First-principles data

HSE06 predicts that a Li dopant on a Ca site (Li_Ca) (6-fold site) in Ca5Ir3O12 [P-62m] (substitution level 1/10) has a substitution energy E_sub of 4.06 eV. PBEsol predicts that a neutral Be interstitial in BeZn5S3Se3 [Cm] (36-atom cell, from the pure elements) (remark: doubtful: it relaxed to a cell whose proportions differ from the given one's by over 8%) has a formation energy E_f of 2.96 eV. r2SCAN gives CeCuOS [P4/nmm] a density of states within about 0.4 eV of the Fermi energy of 0.671 states/eV per atom, a spin polarisation of the electronic states near the Fermi level of 98.01 % and a largest local magnetic moment (spin contribution) of 0.895 Bohr magnetons. r2SCAN gives a N dopant on an O site (N_O) (next to 1 Nb and 2 V) in VNbO4 [I-4m2] (substitution level 1/20) a c lattice constant of 9.423 angstrom, a mean dopant-site bond length (CN = 3) of 1.883 angstrom and a ΔV_atom/V_atom of -1.666 %. r2SCAN+D3(BJ) gives an In dopant on a Cd site (In_Cd) in PbCdI4 [C2/m] (substitution level 1/6) a substitution energy E_sub of 0.67 eV. PBEsol+DMFT predicts that a Ba2Fe2OSe2F2(100) slab [I4/mmm] (4.1 Å thick layer) has a largest lasting magnetic moment of any d shell in the paramagnetic regime of 3.806 Bohr magnetons and a maximum short-time (τ = 0) d-shell moment of 3.834 Bohr magnetons. r2SCAN+D3(BJ)-ATM gives the (10-11) surface of AlB2 [P6/mmm] (14.2 Å film) a density of states within about 0.2 eV of the Fermi energy of 0.078 states/eV per atom. HSE06 predicts that a Cu dopant on a Nb site (Cu_Nb) in Cr3Si-type Nb3Si (substitution level 1/24) has a substitution energy E_sub of 0.52 eV. r2SCAN predicts that ZrNi5As [P4/mmm] has a cell length a of 3.735 angstrom and a c lattice constant of 6.554 angstrom. LDA predicts that a Cr5Fe3(010) slab [Cmmm] (3.9 Å thick layer) has a density of states within about 0.2 eV of the Fermi energy of 1.129 states/eV per atom, a spin polarisation of the electronic states near the Fermi level of -26.76 % and a largest local magnetic moment (spin contribution) of 2.699 Bohr magnetons. SevenNet-0 (machine-learned potential) gives a Sc3Pd2(110) slab [P4/mmm] (4.6 Å thick layer) a surface energy of 1.04 J m-2. r2SCAN+D3(BJ) predicts that a neutral Rh vacancy defect (Vac_Rh) in LiZrRhSn [F-43m] (32-atom simulation cell, with respect to the elemental phases) has a formation energy E_f of 3.95 eV.